Computed values

Calculations on cleavage through a sheet of Sb on Cu sites in the (111) plane of Cu (Fm-3m) (4.52 Sb per nm² or 1 per 4 primitive cells of the plane, neutral cell, cut between atomic planes 2.06 Å apart) with DFT (r2SCAN) (remark: not checked against measurements) yield a rigid ΔW_sep per Sb atom (doped minus pure crystal) of -1.56 eV, a critical cleavage stress σ_c for rigid separation of 14.9 GPa and a relative change in cohesive strength (peak traction) vs. the pure crystal of -33.0 %. Calculations on decohesion at a (0001) layer of antimony atoms substituting for cobalt in cobalt metal (Co) (P6₃/mmc) (4.78 Sb per nm² or 1 per 4 primitive cells of the plane, neutral cell, cut between atomic planes 1.98 Å apart) with r2SCAN on rescaled PBEsol geometries (remark: not checked against measurements) yield a rigid ΔW_sep per Sb atom (doped minus pure crystal) of -1.71 eV, a peak tensile stress in unrelaxed cleavage, approximated by the stress at PBEsol's peak-stress opening of 25.2 GPa and a relative change in peak traction with respect to the pure crystal, estimated at the PBEsol peak opening of -27.5 %.